DFT results

dissociative attachment process e + WO2(OH)2 → O + WO(OH)2⁻ in the gas phase by PBE0-D3(BJ)//ωB97X-D3(BJ) (remark: not checked against measurements) => thermodynamic threshold (T = 0 K) 6.12 eV
the gas-phase dissociative ionization e⁻ + TiCl3(NHtBu) → TiCl3 + NHtBu⁺ (rearranged) + 2 e⁻ by r²SCAN-D4//ωB97X-D3(BJ) (remark: not checked against measurements) => thermodynamic threshold (T = 0 K) 8.47 eV
gas-phase dissociative electron attachment e⁻ + 2-C4F8 → CF3CFCFCF2⁻ + F, parent molecule: (E)-octafluoro-2-butene by r²SCAN-D4//ωB97X-D3(BJ) (remark: not checked against measurements) => thermodynamic threshold (T = 0 K) 2.72 eV
electron-impact cracking of SiCl2(NH3) gas to SiCl(NH3)⁺ + Cl + 2e⁻ by r²SCAN-D4//ωB97X-D3(BJ) (remark: not checked against measurements) => thermodynamic threshold (T = 0 K) 10.72 eV
BBr2⁻ + BBr2 channel of DEA to gaseous B2Br4, parent molecule: diboron tetrabromide by PBE0-D3(BJ)//ωB97X-D3(BJ) (remark: not checked against measurements) => thermodynamic threshold (T = 0 K) 2.76 eV
gas-phase DEA reaction CoFCl + e⁻ → CoCl + F⁻ by B2GP-PLYP-D3(BJ)//ωB97X-D3(BJ) (remark: not checked against measurements; spin-contaminated; an electronic state is unsure) => thermodynamic threshold (T = 0 K) 2.13 eV
gas-phase dissociative electron attachment e⁻ + InF3(OMe2) → InF3⁻ + Me2O by ωB97M-V//ωB97X-D3(BJ) (remark: not checked against measurements) => thermodynamic threshold (T = 0 K) -1.28 eV
gas-phase dissociative electron attachment e⁻ + HfCl3(NMe2) → HfCl3 + NMe2⁻ by B2GP-PLYP-D3(BJ)//ωB97X-D3(BJ) (remark: not checked against measurements) => thermodynamic threshold (T = 0 K) 3.87 eV